Simulation summary

formula; system; method; remark; initial-state chemical shift of the Ga 1s binding energy from its mean in the defect-free film [eV]; initial-state gallium 1s core-electron binding energy minus that of the same atom without the defect [eV]
amorphous Ga₂O₃; "Ga atom (bonded to 5 O; 3.34 Å from the defect) at interstitial H (charge +1; as a hydroxyl; nearest metals Ga at 2.3 Å, Ga at 2.4 Å, Ga at 2.7 Å, Ga at 2.7 Å and Ga at 3.0 Å)"; DFT (r2SCAN); "not checked against measurements; a learned potential made the glass; without the cell's charged background, about 0.2 eV higher per unit of positive charge; with the core hole its sign may differ"; -0.14; 0.07
amorphous Ga-Zn mixed oxide with a molar Ga-to-Zn ratio of 2:1; "Ga atom (bonded to 4 O; 3.79 Å from the defect) at an O vacancy holding one H (charge -1; as H on metal; the missing O was bonded to 3 Ga; nearest metals Ga at 1.2 Å, Ga at 1.8 Å, Ga at 2.8 Å, Ga at 2.9 Å and Zn at 3.5 Å)"; DFT (r2SCAN); "not checked against measurements; a learned potential made the glass; metals trap two of the electrons; without the cell's charged background, about 0.2 eV higher per unit of positive charge; with the core hole its sign may differ"; -0.32; -0.25
amorphous In-Ga mixed oxide with a molar In-to-Ga ratio of 1:5; "Ga atom (bonded to 4 O; 3.01 Å from the defect) at an O vacancy holding one H (charge -1; as H on metal; the missing O was bonded to 1 In and 2 Ga; nearest metals Ga at 1.6 Å, Ga at 2.0 Å, In at 2.2 Å, Ga at 3.3 Å and Ga at 3.3 Å)"; DFT (r2SCAN); "not checked against measurements; a learned potential made the glass; metals trap two of the electrons, and in HSE06 such forms are almost never as stable as charge +1; without the cell's charged background, about 0.2 eV higher per unit of positive charge; with the core hole its sign may differ"; -0.04; 0.00
amorphous In-Ga mixed oxide with a molar In-to-Ga ratio of 1:1; "Ga atom (bonded to 4 O; to 5 O without the defect; 2.39 Å from the defect) at an O vacancy holding one H (charge +1; as H on metal; the missing O was bonded to 2 In and 2 Ga; nearest metals Ga at 2.1 Å, In at 2.2 Å, Ga at 2.4 Å, In at 2.9 Å and In at 3.4 Å)"; DFT (r2SCAN); "not checked against measurements; a learned potential made the glass; the structure isn't a minimum in HSE06; without the cell's charged background, about 0.2 eV higher per unit of positive charge; with the core hole its sign may differ"; 0.28; 0.42